DFT results

clean Pt(111), one impact of a neutral 6.8 eV Xe atom, incident at 45° from the normal, on a line that passes 1.37 Å from Pt at the top and 0.74 Å from Pt at the top, slab at 0 K | r2SCAN molecular dynamics (remark: one trajectory, not a mean) | maximum depth reached by the incident Xe (zero at the highest slab atom, positive into the slab) -1.99 Å | closest approach d_min of the incident particle to any Pt atom 2.16 Å | maximum Pt recoil energy in the slab 1.55 eV